DFT results

freestanding ZrO2 membrane with (-111) faces and 6 cation layers, derived from the monoclinic P21/c polymorph, bare slab, 2 La_Zr + 1 V_O per 44 Å² cell, La in the 2nd cation layer by PBEsol on r2SCAN+rVV10 geometries (remark: not checked against measurements; includes a move of the O vacancy to the surface) => La solution energy with hexagonal La2O3 as reactant and monoclinic ZrO2 as product 0.432 eV per La, dopant-induced shift in the vacuum-level step ΔE_vac (dopant side minus far side) -0.05 eV